Computed values

formula & symmetry & functional & result \\
\hline
tetragonal Y2InAl & P4/mmm & DFT (r2SCAN) & width of the energy range where the principal components of Re ε differ in sign 0.00 eV; mean imaginary part of the interband dielectric function from 800 to 2500 nm 27 \\
tetragonal Rb2TlTaS4 & I-4 & r²SCAN+rVV10 & electron effective mass in the ab plane 0.93 m_e; m_e*[001] 2.2 m_e \\
orthorhombic HfTi6In5 & Immm & DFT (r2SCAN) & mean Bader effective charge Q_B of Hf 0.31 e; mean Bader effective charge Q_B of Ti 0.77 e; mean Bader effective charge Q_B of In -0.99 e \\
tetragonal FrClF3 & I4/mmm & DFT (r2SCAN) & V_zz(Fr) 1.52 ×10²¹ V/m²; electric field gradient asymmetry η at the francium nucleus 0.00 \\
BaPdAgSn2 & I-4m2 & DFT (r2SCAN) & absorption cross section per unit volume of a small sphere in water from 400 to 700 nm 24 μm²/μm³; absorption cross section per unit volume of a small sphere in water from 700 to 1350 nm 8.4 μm²/μm³ \\
orthorhombic Ta2VRu3 & Pmma & DFT (r2SCAN) & size of the V NMR quadrupolar coupling C_Q 1.27 MHz; highest NQR transition frequency for V 0.261 MHz \\
monoclinic Cs3Cu2HgF9 & C2 & r²SCAN+U & energy above the convex hull 22 meV per atom; ρ_calc 5.95 g cm⁻³; SOC-corrected formation energy -2.308 eV/atom \\
tetragonal La2Sc2Ge2O & I4/mmm & DFT (r2SCAN) & imaginary part of the interband dielectric function at 0.5 eV 28; imaginary part of the interband dielectric function at 0.75 eV 15; imaginary part of the interband dielectric function at 1 eV 15; imaginary part of the interband dielectric function at 1.25 eV 15; imaginary part of the interband dielectric function at 1.5 eV 15; imaginary part of the interband dielectric function at 2 eV 15 \\
monoclinic CsSrNbSe4 & P21/m & r²SCAN + SOC & SOC-induced valence-band spin splitting 0.00 meV; valence-band spin-splitting constant 0.00 eV Å; SOC-induced conduction-band spin splitting 0.00 meV; linear spin-splitting coefficient of the conduction band 0.00 eV Å \\
tetragonal Sc2MoRh5B2 & P4/mbm & DFT (r2SCAN) & B 2p electron count per atom (filled states) 2.5; normalized first moment of the occupied B 2p projected density of states about E_F -4.79 eV \\
EuGa2(SeO3)4 & P2/m & DFT (r2SCAN) & saturation magnetisation μ_0M_s 0.31 T \\
SnSbF5 & Pbcm & r²SCAN+rVV10 & 11 component of the elastic stiffness tensor in Voigt notation 35.9 GPa; 12 component of the elastic stiffness tensor in Voigt notation 15.3 GPa; 13 component of the elastic stiffness tensor in Voigt notation 19.7 GPa; 22 component of the elastic stiffness tensor in Voigt notation 43.9 GPa; 23 component of the elastic stiffness tensor in Voigt notation 18.3 GPa; 33 component of the elastic stiffness tensor in Voigt notation 59.6 GPa \\